- Cu2Al2Te3S [C2], Cu vacancy: hybrid DFT (HSE06) acceptor level (0/-1) above Ev 0.06 eV, acceptor level (0/-1) below Ec 2.00 eV
- YMn₂Ge₂ [#139], (103) facet, Mn termination above Ge: DFT (r2SCAN) μ_loc (topmost Mn atoms) 3.95 μB
- pyrochlore Ca₂Nb₂O₇, neutral oxygen vacancy (V_{O}), Wyckoff 8a, (x, y, z) = (0.12, 0.12, 0.12), O-rich chemical potentials: DFT (r2SCAN) energy of formation with atoms fixed at their unrelaxed positions 6.01 eV
- MgMn₂O₄ [#8], (111̄) facet, half a plane of Mg termination above Mn₂O₄, from the bulk band edges: r²SCAN+U EA 3.90 eV